Simulation summary

compound; space group; case; functional; mean outward relaxation of the nearest neighbours around the defect [Å]; largest displacement of a host atom [Å]
TiPd5Sb; P4/mmm, tetragonal; neutral palladium-on-antimony antisite defect, periodic cell with 28 atoms; DFT-r2SCAN; 0.002; 0.026